{"compound": "rhombohedral TbHICl", "space_group": "R3m, no. 160", "method": "DFT-HSE06", "remark": "4f levels left out", "calculated bandgap energy [eV]": 4.3}
{"compound": "trigonal KCrTeO6", "space_group": "P312, no. 149", "method": "DFT-r2SCAN", "calculated bandgap energy [eV]": 0.9}
{"compound": "orthorhombic Cu2AuAl", "space_group": "Pmmn, no. 59", "method": "DFT-r2SCAN", "calculated bandgap energy [eV]": 0.0}
{"compound": "TiV5", "space_group": "C2/m", "method": "DFT-r2SCAN", "calculated bandgap energy [eV]": 0.0}